DFT results

OFR2 predicts that InSrB2O6 (R-3) has a formation energy from the elements of -2.2 eV per atom.